Computed values

Q: What does ensemble Monte Carlo (on r2SCAN's valleys corrected by HSE06) give for orthorhombic magnesium silicon nitride (bands: hse06, direction: fastest, kelvin: 600, field: 100, length: 50)?
A: The mean electron velocity over the first 50 nm of travel (E = 100 kV/cm, T = 600 K) is 0.68 10⁷ cm/s and the μ_e along the field (Monte Carlo, 600 K) is 85 cm²/Vs.